Calculated properties

When Hf2Zr2CN3 in R3m is calculated with PET-OMAD-S (machine-learned potential), the ΔEf is -1.8 eV/atom.
When a neutral Si-on-Pt antisite in PtPdNi2Si4 in Pm (32-atom cell) is calculated with r²SCAN+rVV10, the mean density of states in a window of roughly ±0.4 eV centred on EF is 0.328 states/eV per atom.
When a (0001) slab of hexagonal diamond tin (11.6 Å slab, dangling bonds saturated with H) is calculated with DFT-PBE, the work function Φ is 4.5 eV.
When SnGe4Se2Te3 in Cm is calculated with DFT-PBEsol, the minimum interatomic distance is 2.623 angstrom.